Calculated properties

amorphous indium-zinc oxide (2:1 In:Zn), O atom (bonded to 2 In and 2 Zn; 3.35 Å from the defect) at an O vacancy with one H 3.7 Å away (charge -1; as H on metal; the missing O was bonded to 1 In and 2 Zn; the metals nearest to the vacant site are Zn at 1.7 Å, In at 1.8 Å, Zn at 1.8 Å, Zn at 3.0 Å and In at 3.4 Å); r2SCAN (remark: not checked against measurements; a learned potential made the glass; it may ionize in a larger cell; metals trap two of the electrons, and in HSE06 such forms are almost never as stable as charge +1; without the cell's charged background, about 0.2 eV higher per unit of positive charge; with the core hole its sign may differ); initial-state chemical shift of the O 1s binding energy from its mean in the defect-free film -0.03 eV; change in the atom's initial-state O 1s binding energy on introducing the defect -0.06 eV
amorphous Ga₂O₃, O atom (bonded to 3 Ga; 2.99 Å from the defect) at an O vacancy (charge 0; the missing O was bonded to 3 Ga; nearest metals Ga at 1.4 Å, Ga at 1.8 Å, Ga at 2.2 Å, Ga at 2.8 Å and Ga at 3.0 Å); r2SCAN (remark: not checked against measurements; a learned potential made the glass; with the core hole its sign may differ); initial-state chemical shift of the O 1s binding energy from its mean in the defect-free film 0.53 eV; change in the atom's initial-state O 1s binding energy on introducing the defect 0.06 eV
In-Ga-Zn oxide (amorphous, 2:3:1 metal atomic ratio), O atom (bonded to 1 In, 1 Ga and 1 Zn; 3.01 Å from the defect) at an O vacancy with one H 3.9 Å away (charge -1; as H on metal; the missing O was bonded to 1 In, 2 Ga and 1 Zn; the metals nearest to the vacant site are Zn at 1.5 Å, Ga at 1.8 Å, Ga at 2.1 Å, Zn at 2.6 Å and In at 3.6 Å); r2SCAN (remark: not checked against measurements; a learned potential made the glass; metals trap two of the electrons, and in HSE06 such forms are almost never as stable as charge +1; without the cell's charged background, about 0.2 eV higher per unit of positive charge; with the core hole its sign may differ); initial-state chemical shift of the O 1s binding energy from its mean in the defect-free film -0.50 eV; change in the atom's initial-state O 1s binding energy on introducing the defect -0.18 eV
amorphous indium-gallium oxide (1:1 In:Ga), O atom (bonded to 1 In and 2 Ga; 3.70 Å from the defect) at interstitial H (charge +1; as a hydroxyl; nearest metals Ga at 2.3 Å, Ga at 2.5 Å, In at 2.7 Å, In at 2.8 Å and Ga at 3.3 Å); r2SCAN (remark: not checked against measurements; a learned potential made the glass; includes a lasting rearrangement of the glass; without the cell's charged background, about 0.2 eV higher per unit of positive charge; with the core hole its sign may differ); initial-state chemical shift of the O 1s binding energy from its mean in the defect-free film -0.27 eV; change in the atom's initial-state O 1s binding energy on introducing the defect 0.19 eV
amorphous indium-gallium oxide (1:2 In:Ga), O atom (bonded to 1 In and 2 Ga; 3.46 Å from the defect) at an O vacancy holding one H (charge -1; as H on metal; the missing O was bonded to 3 Ga; nearest metals Ga at 1.9 Å, Ga at 2.1 Å, Ga at 2.4 Å, Ga at 2.7 Å and Ga at 3.4 Å); r2SCAN (remark: not checked against measurements; a learned potential made the glass; it may ionize in a larger cell; metals trap two of the electrons, and in HSE06 such forms are almost never as stable as charge +1; without the cell's charged background, about 0.2 eV higher per unit of positive charge; with the core hole its sign may differ); initial-state chemical shift of the O 1s binding energy from its mean in the defect-free film -0.08 eV; change in the atom's initial-state O 1s binding energy on introducing the defect 0.21 eV
amorphous indium-zinc oxide (1:5 In:Zn), O atom (bonded to 2 In and 3 Zn; 3.71 Å from the defect) at an O vacancy holding two H (charge +2; as one H on metal and a hydroxyl; the missing O was bonded to 2 In and 2 Zn; nearest metals Zn at 1.8 Å, In at 2.4 Å, In at 2.4 Å, Zn at 2.8 Å and Zn at 3.6 Å); r2SCAN (remark: not checked against measurements; a learned potential made the glass; without the cell's charged background, about 0.2 eV higher per unit of positive charge; with the core hole its sign may differ); initial-state chemical shift of the O 1s binding energy from its mean in the defect-free film 0.45 eV; change in the atom's initial-state O 1s binding energy on introducing the defect 0.42 eV
amorphous In-Ga-Zn oxide (In:Ga:Zn = 10:1:1), O atom (neighbours Ga at 1.91 Å (which has 4 O), In at 2.11 Å (5 O), In at 2.26 Å (6 O), In at 2.30 Å (6 O)), defect-free, quenched sample 6; r2SCAN (remark: not checked against measurements; a learned potential made the glass); initial-state chemical shift of the O 1s binding energy from its mean in the defect-free film 0.34 eV
In-Ga-Zn oxide (amorphous, 2:1:3 metal atomic ratio), O atom (of a hydroxyl; neighbours Zn at 2.10 Å (which has 4 O), In at 2.24 Å (6 O), In at 2.30 Å (6 O); H at 0.984 Å; 0.98 Å from the defect) at interstitial H (charge +1; as a hydroxyl; nearest metals Zn at 2.4 Å, Zn at 2.4 Å, In at 2.5 Å, In at 2.6 Å and In at 2.7 Å); r2SCAN (remark: not checked against measurements; a learned potential made the glass; without the cell's charged background, about 0.2 eV higher per unit of positive charge; with the core hole its sign may differ); initial-state chemical shift of the O 1s binding energy from its mean in the defect-free film 0.93 eV; change in the atom's initial-state O 1s binding energy on introducing the defect 1.37 eV
amorphous indium-zinc oxide (1:2 In:Zn), O atom (bonded to 2 In and 1 Zn; to 2 In and 2 Zn without the defect; 2.63 Å from the defect) at an O vacancy holding one H (charge +1; as H on metal; the missing O was bonded to 3 In and 2 Zn; nearest metals Zn at 1.9 Å, In at 2.1 Å, In at 2.5 Å, In at 2.7 Å and Zn at 2.7 Å); r2SCAN (remark: not checked against measurements; a learned potential made the glass; without the cell's charged background, about 0.2 eV higher per unit of positive charge; with the core hole its sign may differ); initial-state chemical shift of the O 1s binding energy from its mean in the defect-free film -0.22 eV; change in the atom's initial-state O 1s binding energy on introducing the defect -0.19 eV
amorphous In-Zn oxide (In:Zn = 1:1), O atom (bonded to 1 In and 3 Zn; 3.14 Å from the defect) at an O vacancy (charge +2; the missing O was bonded to 2 In and 2 Zn; nearest metals Zn at 2.4 Å, In at 2.5 Å, Zn at 2.7 Å, In at 2.8 Å and Zn at 2.9 Å); r2SCAN (remark: not checked against measurements; a learned potential made the glass; without the cell's charged background, about 0.2 eV higher per unit of positive charge; with the core hole its sign may differ); initial-state chemical shift of the O 1s binding energy from its mean in the defect-free film -0.28 eV; change in the atom's initial-state O 1s binding energy on introducing the defect 0.02 eV
melt-quenched amorphous InGaZnO₄ (quench rate 3 K/ps), O atom (bonded to 2 In and 1 Zn; to 3 In and 1 Zn without the defect; 3.69 Å from the defect) at an O vacancy holding one H (charge -1; as H on metal; the missing O was bonded to 2 In and 2 Zn; nearest metals In at 1.7 Å, Zn at 1.9 Å, In at 2.1 Å, Zn at 2.4 Å and Ga at 3.4 Å); r2SCAN (remark: not checked against measurements; a learned potential made the glass; it may ionize in a larger cell; metals trap two of the electrons, and in HSE06 such forms are almost never as stable as charge +1; without the cell's charged background, about 0.2 eV higher per unit of positive charge; with the core hole its sign may differ); initial-state chemical shift of the O 1s binding energy from its mean in the defect-free film -1.00 eV; change in the atom's initial-state O 1s binding energy on introducing the defect -0.39 eV
In-Ga-Zn oxide (amorphous, 1:4:1 metal atomic ratio), O atom (bonded to 3 Ga; 2.73 Å from the defect) at an O vacancy (charge +2; the missing O was bonded to 2 Ga and 1 Zn; nearest metals Ga at 1.9 Å, Zn at 2.1 Å, Ga at 2.6 Å, Ga at 3.4 Å and Ga at 3.4 Å); r2SCAN (remark: not checked against measurements; a learned potential made the glass; includes a lasting rearrangement of the glass; without the cell's charged background, about 0.2 eV higher per unit of positive charge; with the core hole its sign may differ); initial-state chemical shift of the O 1s binding energy from its mean in the defect-free film 0.17 eV; change in the atom's initial-state O 1s binding energy on introducing the defect 0.04 eV
amorphous In-Ga oxide (In:Ga = 2:1), O atom (bonded to 3 In and 1 Ga; 2.78 Å from the defect) at an O vacancy holding two H (charge 0; as two H on metals; the missing O was bonded to 1 In and 2 Ga; nearest metals Ga at 1.9 Å, Ga at 2.0 Å, In at 2.5 Å, In at 3.1 Å and In at 3.3 Å); r2SCAN (remark: not checked against measurements; a learned potential made the glass; with the core hole its sign may differ); initial-state chemical shift of the O 1s binding energy from its mean in the defect-free film 0.47 eV; change in the atom's initial-state O 1s binding energy on introducing the defect 0.21 eV
amorphous gallium-zinc oxide (1:1 Ga:Zn), O atom (bonded to 1 Ga and 3 Zn; 2.69 Å from the defect) at interstitial H (charge -1; as H on metal; nearest metals Zn at 1.7 Å, Zn at 1.7 Å, Ga at 3.1 Å, Ga at 3.2 Å and Ga at 3.4 Å); r2SCAN (remark: not checked against measurements; a learned potential made the glass; usually not the lowest form at this charge; without the cell's charged background, about 0.2 eV higher per unit of positive charge; with the core hole its sign may differ); initial-state chemical shift of the O 1s binding energy from its mean in the defect-free film 0.07 eV; change in the atom's initial-state O 1s binding energy on introducing the defect -0.28 eV
amorphous In-Ga-Zn oxide (In:Ga:Zn = 1:1:2), O atom (bonded to 1 Ga and 2 Zn; 3.20 Å from the defect) at interstitial H (charge -1; as H on metal; nearest metals Zn at 1.6 Å, Zn at 1.9 Å, Ga at 2.5 Å, Zn at 2.6 Å and Ga at 3.0 Å); r2SCAN (remark: not checked against measurements; a learned potential made the glass; usually not the lowest form at this charge; without the cell's charged background, about 0.2 eV higher per unit of positive charge; with the core hole its sign may differ); initial-state chemical shift of the O 1s binding energy from its mean in the defect-free film -0.27 eV; change in the atom's initial-state O 1s binding energy on introducing the defect 0.10 eV
amorphous gallium-zinc oxide (2:1 Ga:Zn), O atom (bonded to 3 Ga; 2.15 Å from the defect) at interstitial H (charge +1; as a hydroxyl; nearest metals Ga at 2.4 Å, Zn at 2.5 Å, Zn at 2.6 Å, Ga at 2.8 Å and Ga at 3.1 Å); r2SCAN (remark: not checked against measurements; a learned potential made the glass; without the cell's charged background, about 0.2 eV higher per unit of positive charge; with the core hole its sign may differ); initial-state chemical shift of the O 1s binding energy from its mean in the defect-free film 1.09 eV; change in the atom's initial-state O 1s binding energy on introducing the defect 0.28 eV
amorphous gallium-zinc oxide (1:5 Ga:Zn), O atom (bonded to 4 Zn; 3.07 Å from the defect) at interstitial H (charge -1; as a hydroxyl; nearest metals Zn at 2.2 Å, Zn at 2.4 Å, Zn at 2.4 Å, Zn at 2.4 Å and Zn at 2.8 Å); r2SCAN (remark: not checked against measurements; a learned potential made the glass; it may ionize in a larger cell; metals trap two of the electrons, and in HSE06 such forms are almost never as stable as charge +1; includes a lasting rearrangement of the glass; without the cell's charged background, about 0.2 eV higher per unit of positive charge; with the core hole its sign may differ); initial-state chemical shift of the O 1s binding energy from its mean in the defect-free film -0.13 eV; change in the atom's initial-state O 1s binding energy on introducing the defect -0.40 eV
In-Ga-Zn oxide (amorphous, 1:3:6 metal atomic ratio), O atom (bonded to 1 Ga and 3 Zn; 3.18 Å from the defect) at an O vacancy holding one H (charge -1; as H on metal; the missing O was bonded to 1 Ga and 3 Zn; nearest metals Zn at 1.9 Å, Zn at 2.0 Å, Ga at 2.1 Å, Zn at 2.7 Å and Ga at 2.8 Å); r2SCAN (remark: not checked against measurements; a learned potential made the glass; metals trap two of the electrons, and in HSE06 such forms are almost never as stable as charge +1; without the cell's charged background, about 0.2 eV higher per unit of positive charge; with the core hole its sign may differ); initial-state chemical shift of the O 1s binding energy from its mean in the defect-free film -0.04 eV; change in the atom's initial-state O 1s binding energy on introducing the defect -0.10 eV
amorphous In-Ga-Zn oxide (In:Ga:Zn = 1:2:1), O atom (bonded to 2 In and 1 Ga; 2.51 Å from the defect) at an O vacancy (charge +2; the missing O was bonded to 1 In, 1 Ga and 2 Zn; nearest metals Ga at 2.5 Å, In at 2.6 Å, Zn at 2.6 Å, Zn at 3.4 Å and Ga at 3.5 Å); r2SCAN (remark: not checked against measurements; a learned potential made the glass; without the cell's charged background, about 0.2 eV higher per unit of positive charge; with the core hole its sign may differ); initial-state chemical shift of the O 1s binding energy from its mean in the defect-free film 0.44 eV; change in the atom's initial-state O 1s binding energy on introducing the defect 0.24 eV
amorphous gallium-zinc oxide (1:2 Ga:Zn), O atom (bonded to 3 Ga; 2.73 Å from the defect) at an O vacancy (charge 0; the missing O was bonded to 1 Ga and 2 Zn; nearest metals Zn at 1.3 Å, Ga at 1.6 Å, Zn at 2.2 Å, Zn at 3.4 Å and Ga at 3.4 Å); r2SCAN (remark: not checked against measurements; a learned potential made the glass; with the core hole its sign may differ); initial-state chemical shift of the O 1s binding energy from its mean in the defect-free film -0.20 eV; change in the atom's initial-state O 1s binding energy on introducing the defect -0.01 eV
amorphous In-Ga-Zn oxide (In:Ga:Zn = 3:2:1), O atom (bonded to 2 In and 1 Ga; 3.18 Å from the defect) at an O vacancy holding one H (charge +1; as H on metal; the missing O was bonded to 4 In; nearest metals In at 2.0 Å, In at 2.2 Å, In at 2.2 Å, In at 2.3 Å and Ga at 3.3 Å); r2SCAN (remark: not checked against measurements; a learned potential made the glass; without the cell's charged background, about 0.2 eV higher per unit of positive charge; with the core hole its sign may differ); initial-state chemical shift of the O 1s binding energy from its mean in the defect-free film -0.38 eV; change in the atom's initial-state O 1s binding energy on introducing the defect 0.16 eV
amorphous In-Ga-Zn oxide (In:Ga:Zn = 2:1:1), O atom (bonded to 1 In, 2 Ga and 1 Zn; 2.91 Å from the defect) at interstitial H (charge -1; as H on metal; nearest metals In at 1.8 Å, In at 1.9 Å, Zn at 2.7 Å, Zn at 3.0 Å and In at 3.2 Å); r2SCAN (remark: not checked against measurements; a learned potential made the glass; usually not the lowest form at this charge; without the cell's charged background, about 0.2 eV higher per unit of positive charge; with the core hole its sign may differ); initial-state chemical shift of the O 1s binding energy from its mean in the defect-free film 0.15 eV; change in the atom's initial-state O 1s binding energy on introducing the defect 0.09 eV
amorphous In-Ga-Zn oxide (In:Ga:Zn = 1:1:4), O atom (bonded to 4 Zn; 3.41 Å from the defect) at an O vacancy with one H 2.1 Å away (charge -1; as H on metal; the missing O was bonded to 1 Ga and 2 Zn; the metals nearest to the vacant site are Ga at 1.5 Å, Zn at 1.6 Å, Zn at 1.9 Å, Ga at 3.3 Å and Zn at 3.4 Å); r2SCAN (remark: not checked against measurements; a learned potential made the glass; it may ionize in a larger cell; metals trap two of the electrons, and in HSE06 such forms are almost never as stable as charge +1; without the cell's charged background, about 0.2 eV higher per unit of positive charge; with the core hole its sign may differ); initial-state chemical shift of the O 1s binding energy from its mean in the defect-free film -0.15 eV; change in the atom's initial-state O 1s binding energy on introducing the defect -0.16 eV
amorphous In-Ga-Zn oxide (In:Ga:Zn = 3:1:1), O atom (bonded to 1 In, 1 Ga and 1 Zn; 2.40 Å from the defect) at an O vacancy (charge +2; the missing O was bonded to 2 In and 1 Ga; nearest metals Ga at 2.1 Å, In at 2.2 Å, In at 2.3 Å, In at 3.1 Å and Zn at 3.4 Å); r2SCAN (remark: not checked against measurements; a learned potential made the glass; without the cell's charged background, about 0.2 eV higher per unit of positive charge; with the core hole its sign may differ); initial-state chemical shift of the O 1s binding energy from its mean in the defect-free film 0.40 eV; change in the atom's initial-state O 1s binding energy on introducing the defect 0.23 eV
In-Ga-Zn oxide (amorphous, 5:1:3 metal atomic ratio), O atom (bonded to 1 In, 1 Ga and 2 Zn; 2.79 Å from the defect) at an O vacancy (charge 0; the missing O was bonded to 2 In and 2 Zn; nearest metals Zn at 1.5 Å, In at 1.9 Å, In at 2.0 Å, Zn at 2.9 Å and Zn at 3.5 Å); r2SCAN (remark: not checked against measurements; a learned potential made the glass; the structure isn't a minimum in HSE06; with the core hole its sign may differ); initial-state chemical shift of the O 1s binding energy from its mean in the defect-free film 0.41 eV; change in the atom's initial-state O 1s binding energy on introducing the defect 0.13 eV
In-Ga-Zn oxide (amorphous, 3:1:2 metal atomic ratio), O atom (bonded to 3 In and 1 Zn; 2.99 Å from the defect) at an O vacancy with one H 2.3 Å away (charge -1; as H on metal; the missing O was bonded to 3 In and 1 Ga; the metals nearest to the vacant site are Ga at 1.8 Å, In at 2.1 Å, In at 2.3 Å, In at 2.7 Å and Zn at 3.0 Å); r2SCAN (remark: not checked against measurements; a learned potential made the glass; the structure isn't a minimum in HSE06; it may ionize in a larger cell; metals trap two of the electrons, and in HSE06 such forms are almost never as stable as charge +1; without the cell's charged background, about 0.2 eV higher per unit of positive charge; with the core hole its sign may differ); initial-state chemical shift of the O 1s binding energy from its mean in the defect-free film 0.00 eV; change in the atom's initial-state O 1s binding energy on introducing the defect 0.01 eV
amorphous indium-gallium oxide (1:5 In:Ga), O atom (bonded to 1 In and 2 Ga; to 1 In and 3 Ga without the defect; 2.86 Å from the defect) at interstitial H (charge +1; as a hydroxyl; nearest metals Ga at 2.3 Å, Ga at 2.5 Å, Ga at 2.7 Å, In at 2.9 Å and In at 3.1 Å); r2SCAN (remark: not checked against measurements; a learned potential made the glass; without the cell's charged background, about 0.2 eV higher per unit of positive charge; with the core hole its sign may differ); initial-state chemical shift of the O 1s binding energy from its mean in the defect-free film -0.08 eV; change in the atom's initial-state O 1s binding energy on introducing the defect 0.27 eV
amorphous In-Zn oxide (In:Zn = 1:3), O atom (bonded to 3 In; to 3 In and 1 Zn without the defect; 3.76 Å from the defect) at an O vacancy holding two H (charge +2; as one H on metal and a hydroxyl; the missing O was bonded to 1 In and 3 Zn; nearest metals In at 1.9 Å, Zn at 2.2 Å, Zn at 2.2 Å, Zn at 2.3 Å and In at 3.3 Å); r2SCAN (remark: not checked against measurements; a learned potential made the glass; without the cell's charged background, about 0.2 eV higher per unit of positive charge; with the core hole its sign may differ); initial-state chemical shift of the O 1s binding energy from its mean in the defect-free film -0.07 eV; change in the atom's initial-state O 1s binding energy on introducing the defect 0.40 eV
amorphous In-Ga-Zn oxide (In:Ga:Zn = 5:1:6), O atom (of a hydroxyl; neighbours Zn at 2.11 Å (which has 5 O), In at 2.15 Å (5 O); H at 0.968 Å; 0.97 Å from the defect) at interstitial H (charge -1; as a hydroxyl; nearest metals In at 2.7 Å, Zn at 2.7 Å, Ga at 2.8 Å, Zn at 2.8 Å and Zn at 3.3 Å); r2SCAN (remark: not checked against measurements; a learned potential made the glass; it may ionize in a larger cell; metals trap two of the electrons, and in HSE06 such forms are almost never as stable as charge +1; without the cell's charged background, about 0.2 eV higher per unit of positive charge; with the core hole its sign may differ); initial-state chemical shift of the O 1s binding energy from its mean in the defect-free film -0.50 eV; change in the atom's initial-state O 1s binding energy on introducing the defect -0.23 eV
amorphous indium-gallium oxide (3:1 In:Ga), O atom (neighbours Ga at 1.85 Å (which has 5 O), In at 2.05 Å (5 O), In at 2.12 Å (5 O); 2.39 Å from the defect) at an O vacancy (charge +2; the missing O was bonded to 3 In and 1 Ga; nearest metals In at 2.2 Å, Ga at 2.2 Å, In at 2.3 Å, In at 2.5 Å and In at 3.3 Å); r2SCAN (remark: not checked against measurements; a learned potential made the glass; the structure isn't a minimum in HSE06; without the cell's charged background, about 0.2 eV higher per unit of positive charge; with the core hole its sign may differ); initial-state chemical shift of the O 1s binding energy from its mean in the defect-free film 0.33 eV; change in the atom's initial-state O 1s binding energy on introducing the defect 0.93 eV
amorphous indium-zinc oxide (5:1 In:Zn), O atom (bonded to 4 In; 3.02 Å from the defect) at interstitial H (charge -1; as a hydroxyl; nearest metals Zn at 2.4 Å, In at 2.6 Å, In at 2.6 Å, In at 2.7 Å and In at 2.9 Å); r2SCAN (remark: not checked against measurements; a learned potential made the glass; metals trap two of the electrons, and in HSE06 such forms are almost never as stable as charge +1; includes a lasting rearrangement of the glass; without the cell's charged background, about 0.2 eV higher per unit of positive charge; with the core hole its sign may differ); initial-state chemical shift of the O 1s binding energy from its mean in the defect-free film 0.11 eV; change in the atom's initial-state O 1s binding energy on introducing the defect 0.14 eV